| compound | space group | system | functional | density of states within about 0.2 eV of the Fermi level [states/eV per atom] |
|---|---|---|---|---|
| Pt2AuLi3 | P4/mmm | at 3 GPa | r²SCAN+SOC | 0.324 |